N(i) in 4H-silicon carbide (#186) (4H polytype, charge +2, spin 1/2, about Cs symmetry, nucleus: C with 4 Si at 1.84 to 1.90 Å, 3.66 Å from the atom with the most spin, mean of 4 alike) was studied in PBEsol on HSE06 geometries, where its carbon-13 contact hyperfine coupling equals 7.40 MHz, its axial component b of the carbon-13 hyperfine tensor (A∥ = a + 2b) equals 2.98 MHz and its integrated spin magnetization in the atom's Voronoi volume equals 0.027 electrons.